Calculated properties

* AlFe₂Mn [Immm, no. 71], neutral Vac(Al) defect, under +0.75% of biaxial strain in the (100) plane ({110} on the underlying cubic axes), 32-atom cell: DFT-PBEsol (remark: doubtful: the moment doesn't fit the electron count, so bands are partly filled on this k-mesh) total spin magnetic moment of the cell 1.924 μB, largest atomic spin magnetic moment 2.046 μB